According to DD-RSH-CAM, F-site B (BF) in tetragonal MgF2 (remark: this charge state isn't settled) has a distance from the B atom to its nearest neighbour, Mg (charge -4) of 2.17 Å and a displacement of the B atom from the lattice site (charge -4) of 1.38 Å.
According to r2SCAN ΔSCF on r2SCAN+rVV10 geometries, a surface Ru atom (bonded to 9 Ru, and to Cl and Mo of the adsorbate; 0.1 Å above the adsorbate-free surface's top heavy atom) beside reacted MoOCl4 (split into ClMoO (on Ru) and 3 × Cl (on Ru)) on bare Ru(0001) (coverage 0.99 per nm²) (remark: its lab check passed, but had no case like this; other products may be lower) has a core-level Ru 3d5/2 binding energy (from the Fermi level, calibrated to one measured line) of 279.91 eV, a core-level Ru 3d5/2 binding-energy shift (relative to the substrate's own line) of -0.09 eV, an initial-state part of the Ru 3d5/2 shift (relative to the substrate's own line) of -0.10 eV and a final-state (screening) part of the Ru 3d5/2 shift (relative to the substrate's own line) of 0.01 eV.
At the transition-state theory on rev-vdW-DF2//r2SCAN+rVV10 level, the etch step (*O)Si(OH)3 + H2O(g) → *OH + Si(OH)4(g) (H2O breaking the last Si-O back bond; once the site has reacted with 1 H2O) on amorphous SiO2 with an OH coverage of 4.1 nm⁻² (1.45 nm² cell, Si site starting with 1.61, 1.62, 1.63 and 1.64 Å bonds to O) (remark: r2SCAN+rVV10 missed its lab check on barriers; a higher saddle may lie on the way; one patch of a glass that a learned potential made; one site of one small amorphous model; the surface is metastable, as it has a lower form) shows a log10 of the rate of crossing the barrier in s⁻¹ (from the gas at 1 Torr, per free site, 250 °C) of -6.2, a log10 of the rate of crossing the barrier in s⁻¹ (from the gas at 1 Torr, per free site, 600 °C) of -2.9, a log10 of the rate constant of crossing the barrier in s⁻¹ (from the adsorbed state, 25 °C) of -12.7, a log10 of the rate constant of crossing the barrier in s⁻¹ (from the adsorbed state, 250 °C) of -1.9 and a log10 of the rate constant of crossing the barrier in s⁻¹ (from the adsorbed state, 600 °C) of 3.9.
At the DFT (r2SCAN) level, a Ga atom (bonded to 5 O; to 4 O without the defect; 3.50 Å from the defect) at interstitial H (charge -1; as a hydroxyl; nearest metals In at 2.7 Å, In at 2.8 Å, In at 2.9 Å, In at 3.0 Å and Zn at 3.1 Å) in amorphous phase of In-Ga-Zn-O with 3:1:1 cation stoichiometry (remark: such values missed their lab check; a learned potential made the glass; metals trap two of the electrons, and in HSE06 such forms are almost never as stable as charge +1; includes a lasting rearrangement of the glass) shows a quadrupole coupling C_Q of ⁷¹Ga of 20.5 MHz and a field-gradient asymmetry η of 0.12.
At the r2SCAN+rVV10 level, t-phase ZrO2 (P42/nmc) with 3.12% Mg (cation-site basis) and 1.56% compensating O vacancies (O-site basis) (Zr31MgO63 SQS supercell, one configuration, matched to the polar phase's (111) plane at +1% biaxial strain, own lowest-energy orientation) (remark: not checked against measurements) shows a mean optical permittivity of 5.01.
According to rev-vdW-DF2, cubic TiC (remark: not checked against measurements) has an energy of formation of -0.9 eV/atom. In experiments on it, the formation enthalpy is -184.1 kJ/mol (298.15 K, oxygen bomb calorimetry).
At the r2SCAN with HSE06 band edges level, Ga-site Mo (MoGa) in 3C-GaP (remark: such peaks were too low in GaN) shows an emission peak if radiative (electron capture at charge +1) of 1.15 eV.
According to r2SCAN+rVV10 with PBEsol's Born charges and ε∞, perovskite SrTiO3 with 7 Sn for Ti in 8 formula units (one quasi-random cell, stress-free, space group P-1, pseudocubic axes a ≤ b ≤ c, single domain at 0 K and fixed strain) (remark: not checked against measurements; omits the quantum motion that keeps real SrTiO3 non-polar) has a permittivity between fields of ±1 MV/cm (along a) of 20.6, a polarization induced by 1 MV/cm (along a) of 1.74 μC/cm² and an energy density stored at 1 MV/cm (along a) of 0.87 J/cm³.
At the HSE06 on r2SCAN+rVV10 geometries level, t-phase ZrO2 (P42/nmc) with 12.5% Dy (cation-site basis) and 3.12% compensating O vacancies (O-site basis) (relaxed lattice parameters and positions (zero stress), one Zr28Dy4O62 SQS, no configurational averaging) (remark: the same calculation in r2SCAN+rVV10 missed its lab check; a more distorted form of the stress-free polar phase is lower) shows an energy relative to the polar Pca21 phase of -42.6 meV per formula unit.
At the PBEsol on r2SCAN geometries level, V on Ta's site at the coherent twin boundary on (112) in Ta (space group Im-3m) (after sliding sideways from the ideal structure) (remark: not checked against measurements; this method finds another magnetic state) shows a segregation energy (on the site nearest the fault plane, negative if bound) of -0.003 eV and a segregation energy (on the lowest site near the fault, negative if bound) of -0.066 eV.
At the PBEsol ΔSCF on r2SCAN+rVV10 geometries level, a Zn atom (bonded to 2 C, and to 2 Ru of the surface) of intact adsorbed ZnMe2 on clean RuAl(110) surface (adsorbed at an areal density of 1.00/nm²) (remark: its lab check passed, but had no case like this; its calibration, in a metal, may not carry over; at best metastable, as a reacted form is lower) shows a core-level Zn 2p3/2 binding energy (from the Fermi level, calibrated to one measured line) of 1021.30 eV.
According to hybrid DFT (HSE06), two H sitting in one O vacancy of amorphous Ga-Zn oxide having Ga:Zn = 1:2 (site average) (remark: a learned potential made the glass; not checked against measurements) has a lowest single-hop barrier (charge 0, H moves among the metals) of 0.63 eV, a lowest single-hop barrier (charge 0, from two H on metals to one H on metal and a hydroxyl) of 1.53 eV and a lowest single-hop barrier (charge 0, from two H on metals to H2) of 1.54 eV.